Q: What does a mean-field microkinetic model on optB88-vdW//rev-vdW-DF2 (worse than guessing on published processes) give for the three-pulse thermal ALD process for TaSi2 with TaF5 first, Si2Cl6 second and H2 third on Si-terminated TaSi2(10-12) (doses: 10 Pa for 2 s then 100 Pa for 10 s then 100 Pa for 10 s, with 5 s purges) (remark: this model missed its lab check; some by-products' volatility is assumed; self-limited growth, off the film's composition)?
A: The net per-cycle Si growth at 400 °C is 0.36 atoms/nm² and the net per-cycle Ta growth at 400 °C is 0.60 atoms/nm².